compound  space group  case  theory  remark  surface formation energy [J m⁻²]  observed
NbWGe₂Si₂(010) surface  Cm  9.8 Å thick film  rev-vdW-DF2  doubtful: it includes the strain energy of another functional's geometry  2.4  -
BaPb₃(0001) surface  R3̄m  14.2 Å thick film  PET-MAD-S 1.6 (machine-learned potential)  -  0.3  -
rutile TiO₂(100) surface  -  11.6 Å thick film  LDA  doubtful: it includes the strain energy of another functional's geometry  1.1  TiO2 (rutile, P42/mnm): mean surface energy = 2.2 J/m² (surface enthalpy)
Hg₂AsI(112̄0) surface  R3m  4.5 Å thick film  LDA  -  0.2  -
rock-salt YSb(001) surface  -  15.5 Å thick film  GGA-PBE  -  0.5  -
RuRhCo₂(110) surface  P4/mmm  3.7 Å thick film  MACE-MPA-0 (machine-learned potential)  -  2.3  -
wurtzite GaSb  P63mc  (10-10) surface, 3.7 Å film  PBEsol+D3(BJ)  doubtful: it includes the strain energy of another functional's geometry  0.7  -
HgGeSe₂(100) surface  Pmn2₁  7.8 Å thick film  r²SCAN  doubtful: it includes the strain energy of another functional's geometry  0.3  -
NaLiGa8  C2/m  (010) surface, 6.3 Å film  GGA-PBEsol  -  0.7  -
Si₂CGe(110) surface  I4̄2d  8.8 Å thick film  LDA  doubtful: it includes the strain energy of another functional's geometry  1.7  -
InGaO₃(0001) surface  R3̄  18.8 Å thick film  SevenNet-l3i5+D3(BJ) (machine-learned potential)  -  1.3  -
monoclinic HfO₂(010) surface  P2₁/c  7.8 Å thick film  GGA-PBE  -  2.4  -
CdAl4  R-3m  (10-11) surface, 5.0 Å film  SevenNet-0 (machine-learned potential)  -  0.6  -
TaMoN2  P-3m1  (10-10) surface, 9.9 Å film  rev-vdW-DF2  doubtful: it includes the strain energy of another functional's geometry  2.4  -
TiHf₂NbC₄(010) surface  C2/m  7.9 Å thick film  PET-MAD-S 1.6 (machine-learned potential)  -  3.8  -
Ga₃PAs₂(100) surface  Imm2  6.0 Å thick film  PBE+D3  doubtful: it includes the strain energy of another functional's geometry  0.9  -
Mg  Fm-3m  (311) surface, 5.4 Å film  r²SCAN  -  0.8  Mg (P63/mmc): mean surface energy = 0.79 J/m²
B2 FeRh(110) surface  -  10.5 Å thick film  PW91  doubtful: it includes the strain energy of another functional's geometry  1.8  -
PdAuSn8  C222  (010) surface, 5.8 Å film  optB88-vdW  doubtful: it includes the strain energy of another functional's geometry  0.5  -
monoclinic WP₂(100) surface  -  7.4 Å thick film  GGA-PBEsol  -  1.8  -
MgCd₂S₃(010) surface  Imm2  18.4 Å thick film  GGA-PBEsol  -  0.4  -
Ga₃As₂Sb(100) surface  C2  12.4 Å thick film  PW91  doubtful: it includes the strain energy of another functional's geometry  0.5  -
L10 PtPd(101) surface  -  13.5 Å thick film  PET-OMat-S (machine-learned potential)  -  1.4  -
TiVMnFe(110) surface  P4mm  6.1 Å thick film  PET-OMat-S (machine-learned potential)  -  2.6  -
tetragonal LiInO₂(001) surface  -  4.8 Å thick film  PBE+D3(BJ)  doubtful: it includes the strain energy of another functional's geometry  1.0  -
ScCuS₂(112̄0) surface  P3m1  9.3 Å thick film  LAK  doubtful: it includes the strain energy of another functional's geometry  0.7  -
CoFe(001) surface  Imma  15.9 Å thick film  EAM (force field)  -  1.8  -
YSc₂InN₄(100) surface  I4̄m2  9.3 Å thick film  GGA-PBE  doubtful: it includes the strain energy of another functional's geometry  0.9  -
Fe₂Mn(0001) surface  P3̄m1  6.0 Å thick film  MEAM (force field)  not the ground state  2.0  -
W2MoSi6  Immm  (001) surface, 14.5 Å film  LDA  doubtful: it includes the strain energy of another functional's geometry  3.2  -
VNbC₂(112̄0) surface  P6̄m2  8.8 Å thick film  GGA-PBE  doubtful: it includes the strain energy of another functional's geometry  2.4  -
TiNbO4  Cmmm  (100) surface, 13.2 Å film  GGA-PBEsol  -  0.7  -